A neutral Si vacancy in MgSiO3 in C2/m (30-atom cell) was studied in GGA-PBEsol (remark: doubtful), where its net spin magnetic moment per cell equals 2 μ_B.
Within r²SCAN, a neutral Cr vacancy in CrGaO3 in R3c (40-atom cell) is found to have a net spin magnetic moment per cell of 18 μ_B and a largest atomic spin magnetic moment of 2.891 μ_B.
A neutral vacant Mg site (site 2 of 2) in Mg3ZnO4 in R-3m, #166 (supercell size: 32 atoms) was studied in GGA-PBEsol (remark: doubtful: the moment doesn't fit the electron count, so bands are partly filled on this k-mesh), where its net spin magnetic moment per cell equals 1.842 μ_B and its largest atomic spin magnetic moment equals 0.181 μ_B.
Within PBE+U, N substituting for O (1-fold site) in tetragonal PbTiO3 in P4mm (16.7% N) (remark: doubtful: the moment doesn't fit the electron count, so bands are partly filled on this k-mesh) is found to have a net spin magnetic moment per cell of 0.691 μ_B and a largest atomic spin magnetic moment of 0.488 μ_B.
Within GGA-PBEsol, Hf at the Ta position in Li2TaNbO6 in R3, #146 (1 out of 4) is found to have a net spin magnetic moment per cell of 1 μ_B and a largest atomic spin magnetic moment of 0.102 μ_B.
A neutral Hg vacancy (site 1 of 3) in MgHg3ZnTe5 in Imm2 (30-atom cell) was studied in B3LYP, where its net spin magnetic moment per cell equals 0.001 μ_B and its largest atomic spin magnetic moment equals 0.000 μ_B.
P at the O position (5-fold site) in RbNaH2O2 in Pm, #6 (+1% biaxial strain in the (001) plane (indexed on the ordered cell), 1 in 12) was studied in r²SCAN, where its net spin magnetic moment per cell equals 1 μ_B and its largest atomic spin magnetic moment equals 0.084 μ_B.
Within GGA-PBE, Al substituting for Si in Ge3Si3N8 in P-6 (1 in 6) (remark: doubtful: the moment doesn't fit the electron count, so bands are partly filled on this k-mesh) is found to have a net spin magnetic moment per cell of 0.778 μ_B and a largest atomic spin magnetic moment of 0.124 μ_B.
A neutral vacant S site (next to 3 Ce) in CeZrO2S2 in R3m, #160 (supercell size: 24 atoms) was studied in PBE+D3(BJ), where its net spin magnetic moment per cell equals 2 μ_B and its largest atomic spin magnetic moment equals 0.530 μ_B.
Ga at the Mg position (next to 1 Se and 3 Te) in Mg3SeTe2 in P63mc, #186 (1 out of 18) was studied in revPBE (remark: doubtful), where its net spin magnetic moment per cell equals 0.333 μ_B and its largest atomic spin magnetic moment equals 0.069 μ_B.
Within mBJ, P substituting for Se in Mg2SSe in P-4m2 (1 in 8) is found to have a net spin magnetic moment per cell of 1 μ_B and a largest atomic spin magnetic moment of 0.359 μ_B.
A neutral vacant Co site in layered LiCoO2 in R-3m, #166 (supercell size: 28 atoms) was studied in WC, where its net spin magnetic moment per cell equals 3 μ_B and its largest atomic spin magnetic moment equals 0.346 μ_B.
Cl at the Se position (site 1 of 4) in SiSe2 in P21/c, #14 (dopant: Cl, 6.25%) was studied in r2SCAN+D3(BJ), where its net spin magnetic moment per cell equals 1 μ_B and its largest atomic spin magnetic moment equals 0.255 μ_B.
A neutral vacant Ta site in Ba2AlTaO6 in Fm-3m, #225 (supercell size: 40 atoms) was studied in LAK, where its net spin magnetic moment per cell equals 5 μ_B and its largest atomic spin magnetic moment equals 0.475 μ_B.
Within GGA-PBE, In at the Pb position (site 1 of 2) in Pb2WMoO8 in C2, #5 (1 out of 4) is found to have a net spin magnetic moment per cell of 1 μ_B.
Sn substituting for Sb in Ga3PAsSb in P3m1 (1 in 4) was studied in GGA-PBEsol (remark: doubtful: the moment doesn't fit the electron count, so bands are partly filled on this k-mesh), where its net spin magnetic moment per cell equals 0.567 μ_B and its largest atomic spin magnetic moment equals 0.101 μ_B.
Bi at the Sn position in SnSi4C5 in P3m1, #156 (1 out of 4) was studied in r²SCAN, where its net spin magnetic moment per cell equals 1 μ_B and its largest atomic spin magnetic moment equals 0.292 μ_B.
C at the N position in γ-Si3N4 in Fd-3m, #227 (dopant: C, 3.12%) was studied in optB88-vdW, where its net spin magnetic moment per cell equals 1 μ_B and its largest atomic spin magnetic moment equals 0.427 μ_B.
Within DFT-LDA, Sr substituting for Cs in CsRbNaScF6 in F-43m (1 in 4) (remark: doubtful: the k-mesh, or the interpolation on it, may be too coarse) is found to have a net spin magnetic moment per cell of 0.923 μ_B and a largest atomic spin magnetic moment of 0.175 μ_B.
Bi substituting for S in a sheet of In6TeSe3S2 (1 in 6) was studied in GGA-PBEsol (remark: doubtful: the moment doesn't fit the electron count, so bands are partly filled on this k-mesh), where its net spin magnetic moment per cell equals 0.500 μ_B and its largest atomic spin magnetic moment equals 0.058 μ_B.
A neutral Co-on-Cu antisite in CuCo2S4 in I41/amd (28-atom cell) was studied in GGA-PBE (remark: doubtful), where its net spin magnetic moment per cell equals 0.832 μ_B and its largest atomic spin magnetic moment equals 0.744 μ_B.
A neutral vacant Cu site (site 1 of 2) in Cu3PS4 in Pmn21, #31 (supercell size: 32 atoms) was studied in TPSS (remark: doubtful), where its net spin magnetic moment per cell equals 0.001 μ_B and its largest atomic spin magnetic moment equals 0.000 μ_B.
As at the S position (site 3 of 5) in Zn6S5Se in P3m1, #156 (1 out of 20) was studied in PBE+D3 (remark: doubtful: the moment doesn't fit the electron count, so bands are partly filled on this k-mesh), where its net spin magnetic moment per cell equals 0.513 μ_B and its largest atomic spin magnetic moment equals 0.233 μ_B.
Al at the Si position in GeSiN2O in Cm, #8 (dopant: Al, 25%) was studied in PBE+D3(BJ), where its net spin magnetic moment per cell equals 0.971 μ_B and its largest atomic spin magnetic moment equals 0.184 μ_B.
Within GGA-PBE, a neutral Al-on-P antisite (site 1 of 8) in Ga7AlP8 in P3m1 (48-atom cell) is found to have a net spin magnetic moment per cell of 0.000 μ_B and a largest atomic spin magnetic moment of 0.000 μ_B.
Within r²SCAN, Bi at the S position (next to 3 Sn) in HfSn3S8 in R-3m, #166 (1 out of 32) (remark: doubtful) is found to have a net spin magnetic moment per cell of 0.500 μ_B and a largest atomic spin magnetic moment of 0.032 μ_B.
Within r²SCAN, a neutral Ge vacancy in GeSnO4 in P21/c (36-atom cell) is found to have a net spin magnetic moment per cell of 4 μ_B and a largest atomic spin magnetic moment of 0.591 μ_B.
Ni at the Cd position (site 2 of 3) in Mg2ZnCd3O6 in Cm, #8 (1 out of 6) was studied in DFT-LDA, where its net spin magnetic moment per cell equals 2.041 μ_B and its largest atomic spin magnetic moment equals 1.475 μ_B.
A neutral vacant Li site in LiNO3 in R-3c, #167 (supercell size: 30 atoms) was studied in PBE+D3(BJ), where its net spin magnetic moment per cell equals 1 μ_B and its largest atomic spin magnetic moment equals 0.068 μ_B.
B at the C position in beta-K2CO3 (dopant: B, 12.5%) was studied in r²SCAN, where its net spin magnetic moment per cell equals 1 μ_B and its largest atomic spin magnetic moment equals 0.219 μ_B.
Within GGA-PBEsol, Pb at the Al position (next to 4 As) in InAl2As2Sb in Imm2, #44 (1 out of 10) (remark: doubtful) is found to have a net spin magnetic moment per cell of 0.179 μ_B and a largest atomic spin magnetic moment of 0.015 μ_B.
A neutral vacant Sn site in rhombohedral CdSnO3 (supercell size: 40 atoms) was studied in GGA-PBE, where its net spin magnetic moment per cell equals 3.999 μ_B and its largest atomic spin magnetic moment equals 0.400 μ_B.